DFT results

* bare α-Al2O3(0001), ordered monolayer of the thiol C8H18S (R-SH → RS* + H*, R = octyl, H* on a surface anion), 3.41 molecules per nm², 2 per cell: r2SCAN+rVV10 on rev-vdW-DF2 geometries (remark: this kind of calculation missed its lab check; such changes were mostly too negative) surface-dipole contribution to the work function change on coating (vacuum-level step, no band bending) 1.11 eV
* gaseous Al(CH3CH(CH3)O)(OSiH3)(CH3): ωB97X-D3(BJ) dipole moment 0.50 D
* interstitial H in amorphous InGaZnO4 (cooled at 3 K/ps), mean over sites: HSE06 + transition-state theory with r2SCAN prefactors (remark: a learned potential made the glass; not checked against measurements; in r2SCAN it would probably ionise first at some sites) base-10 logarithm of the transition-state-theory rate (per second) of the lowest-barrier H hop between metal neighbors, q = -1, 100 °C 3.7, base-10 logarithm of the transition-state-theory rate (per second) of the lowest-barrier H hop between metal neighbors, q = -1, 250 °C 6.4, base-10 logarithm of the transition-state-theory rate (per second) of the lowest-barrier H hop between metal neighbors, q = -1, 400 °C 7.9
* alpha-quartz SiO2 in P3_221, B_Si–P_Si center, in its lowest form at each charge: DD-r2SCAN (remark: not checked against measurements) V_rel (q = 0) -15.4 Å3, slope of the defect formation energy versus biaxial strain in the (001) plane (tensile positive) for charge state 0 67 meV/%, strain derivative of the defect formation energy for uniaxial stress along [100] (tensile strain positive), charge state 0, minimum over defect orientations 23 meV/%, rate of change of the formation energy with uniaxial-stress tensile strain along [100], q = 0, highest value over orientations 37 meV/%
* monolayer ZrSe2 on monolayer GaSe in antiparallel AbbA AcB stacking, sites lettered from the bottom, anions in capitals, strained to a common lattice: rev-vdW-DF2 (remark: not checked against measurements) potential step (top vacuum minus bottom vacuum) -172.6 mV
* the reaction H2O* → OH* + H* on Ru/Si-terminated CsCl-type RuSi(110): rev-vdW-DF2 (remark: this method missed its lab check) activation energy (E_a) relative to the adsorbed reactant state 0.83 eV, transition-state energy relative to the gas-phase reactant 0.39 eV
* amorphous oxide of Ga and Zn in the atomic ratio 1:5, O vacancy (charge +1; the missing O was bonded to 4 Zn; nearest metals Zn at 1.8 Å, Zn at 2.3 Å, Zn at 2.5 Å, Zn at 2.7 Å and Zn at 3.1 Å): HSE06 on r2SCAN geometries (remark: not checked against measurements; a learned potential made the glass; it may ionize in a larger cell; this form is never the stable one in HSE06) rms width of the whole ESR spectrum from In, Ga and H hyperfine coupling 4.1 mT, RMS field spread σ_B of the whole In, Ga and H EPR hyperfine pattern about its center of gravity (largest single-nucleus contribution excluded) 2.3 mT, fractional spin participation ratio in a supercell of approximately 150 atoms 0.043
* the gas-phase ion-pair formation e⁻ + YCl3(OH2) → YCl2(OH2)⁺ + Cl⁻ + e⁻: B2GP-PLYP-D3(BJ)//ωB97X-D3(BJ) (remark: not checked against measurements) 0 K thermochemical threshold energy 7.77 eV